Within r2SCAN meta-GGA, Ta3MoC4 in I4/mmm, no. 139 is found to have a D(E) averaged from about 0.2 eV below to about 0.2 eV above EF of 0.390 states/eV per atom.
Within BEEF-vdW, In4Sn4SbP3 in P-43m, no. 215 is found to have a cell volume per atom of 30.4 Å3/atom.
Within SevenNet-l3i5 (machine-learned potential), W3MoN4 in Fmm2 is found to have a formation enthalpy of -0.18 eV/atom.
Within GGA-PBEsol, Ca3Cu3Ga6Sn2Si in C2, no. 5 (under 3 GPa pressure) is found to have a cell volume per atom of 18.4 Å3/atom.
C6H12N2S4 in P-1, no. 2 (under 2 GPa pressure) was studied in DFT-LDA (remark: doubtful: the gap is so narrow that the bands may be crossed or inverted), where its computed direct band gap equals 0.407 eV.
Mo6Co in R-3m (at 1.5 GPa) was studied in PBEsol+DMFT, where its largest persistent d-electron local moment in the paramagnet equals 0.988 μ_B, its largest equal-time local magnetic moment of any d shell equals 1.760 μ_B and its quasiparticle mass enhancement equals 1.980.
D022 NbAl3 in I4/mmm, no. 139 was studied in GGA-PBEsol, where its D(E) averaged from about 0.2 eV below to about 0.2 eV above EF equals 0.164 states/eV per atom and its mean Fermi velocity ⟨vF⟩ equals 2.928 10⁵ m/s.
Within SG4, LuCu7O12 in Im-3, no. 204 is found to have a D(E) averaged from about 0.4 eV below to about 0.4 eV above EF of 0.441 states/eV per atom.
BaSr2CaMg4Co4Sn8 in I4/mmm, no. 139 was studied in GGA-PBEsol, where its D(E) averaged from about 0.4 eV below to about 0.4 eV above EF equals 0.608 states/eV per atom.
Y3Co4As4 in Immm, no. 71 was studied in GGA-PBEsol, where its θD from the mean sound velocity equals 396.2 K.
Within HSE06 hybrid DFT, CaZnGa3 in I-4m2, no. 119 (remark: without LO-TO splitting) is found to have a top zone-centre optical mode of 246 cm^-1.
HfZrSbAs in P3m1, no. 156 was studied in mBEEF, where its computed bandgap energy equals 0.00 eV.